PBEsol run on SnGeBi₄Te₈, nanosheet, uniaxial strain εyy = +1%, y in-plane and ⊥ shortest lattice vector finished: energy relative to the unstrained cell = 0.485 meV/atom, uniaxial stress, positive in tension = 0.749 N/m
MACE-MPA-0 (machine-learned potential) run on chalcopyrite CGSe in #122, +1% isotropic strain within the (001) plane finished: energy relative to the unstrained cell = 0.958 meV/atom, mean in-plane stress, positive in tension = 0.670 GPa
PBEsol run on half-Heusler TiPtGe in F-43m, +1% biaxial strain in the (111) plane finished: energy relative to the unstrained cell = 3.232 meV/atom, mean in-plane stress, positive in tension = 2.966 GPa
r²SCAN+rVV10 run on Sn2Ge2SeSTe2 in Pm, -1.5% biaxial strain in the (001) plane (remark: doubtful) finished: energy relative to the unstrained cell = 3.106 meV/atom